Task: estimate the harmonic transition-state theory on RPBE//rev-vdW-DF2 result for the elementary step CHCHCCCHC* + * → CHCHC* + CCHC* on Ir(211).
Answer: log10 of the forward rate coefficient in s⁻¹ at 200 °C -0.9, log10 of the forward rate coefficient in s⁻¹ at 300 °C 1.6, log10 of the forward rate coefficient in s⁻¹ at 400 °C 3.3 and log10(k_rev/s⁻¹) at 300 °C, per site at unit coverages -1.2

Task: estimate the r2SCAN + T-matrix result for H on the O site in zincite (ZnO) (in the q = +1 charge state) (remark: not checked against measurements; the defect's scattering is probably a little low; a weak resonance can come from the cell's size; rough, as an atom is too loosely held to be harmonic).
Answer: resonance frequency for phonon scattering 1.0 THz